Computed values

DFT-r2SCAN predicts that Na substituting for Zr in Hf3ZrMo2N6 [R3] (1 in 4) has a mean density of states in a window of roughly ±0.4 eV centred on E_F of 0.402 states/eV per atom.